RPBE + harmonic transition-state theory on rescaled r²SCAN geometries and vibrations run on IrAl [Pm-3m], Br migration by the interstitial mechanism (remark: not checked against measurements; the real crystal is probably full of vacancies, unlike this ideal one; the small cell strains the interstitial, raising its energy; the small cell strains the saddle, raising its energy; the path seems to pass a lower site, so the real barrier is higher; most of the impurity would be trapped at vacancies, so a measured diffusivity would be lower) finished: log₁₀ D (D in m²/s) at 100 °C = -20.0, log₁₀ D (D in m²/s) at 400 °C = -14.4, log₁₀ D (D in m²/s) at 800 °C = -11.8, diffusion activation energy Q (from the slope of the Arrhenius plot at 400 °C) = 0.93 eV, log10 D_0 (D_0 in m²/s, T = 400 °C) = -7.4